DFT results

nickel ultraphosphate (P2₁/c) by r2SCAN+U shifted to the HSE06 gap -> direct absorption edge (α = 1 μm⁻¹) 6.90 eV, theoretical absorption threshold measured from the band-gap energy 0.87 eV, direct absorption edge (α = 10 μm⁻¹) 8.10 eV, α at 589 nm (direct transitions only) 0.00 per μm, limiting efficiency of a 0.5-micrometre-thick solar cell based on the direct absorption spectrum 0.0 %
SrHfV₂O₈ (C2/m) by r2SCAN -> first-order pressure coefficient of the electronic gap 18.4 meV/GPa, theoretical slope of Eg versus the natural logarithm of volume -0.89 eV, theoretical direct band gap deformation potential ∂Eg,dir/∂ln V -1.32 eV, inverse volume compressibility 48.5 GPa
LaPd10Cu2 (Fmmm) by r2SCAN -> theoretical band-gap energy 0.0 eV
ordered Ba₁.₅Ca₀.₅Mg (P4/mmm) by r2SCAN -> first-neighbor distance r(Ba–Mg) 3.75 Å, first-neighbor distance r(Ba–Ca) 4.24 Å
MgNiF6 (R-3) by r2SCAN+U -> hole effective mass mh* in the (001) plane 8.0 mₑ, hole mass parallel to the c-axis 7.2 mₑ
magnesium gallium selenide (R3̄m) by r2SCAN+rVV10 -> electron DOS mass mde 0.15 mₑ, effective density of states in the conduction band at room temperature 1.4e+18 per cm³, energy difference between the first and second conduction bands 0.71 eV, valence-band hole effective mass 2.2 mₑ, hole DOS mass mdh 5.8 mₑ, 300 K effective density of valence-band states NV 3.5e+20 per cm³
LaRh₂SnSb (P4/nmm) by r2SCAN -> mean atomic volume 22 Å^3/atom
ordered TiNiRhGa₀.₅Al₀.₅ (P4̄m2) by r2SCAN (remark: metallic, and in good metals electrons carry most of the heat) -> ratio of bulk modulus to shear modulus 2.66, vl 6.06 km/s, transverse sound velocity 3.03 km/s, mean sound velocity vm 3.40 km/s, Debye temperature 427 K, minimum lattice thermal conductivity 1.2 W m⁻¹ K⁻¹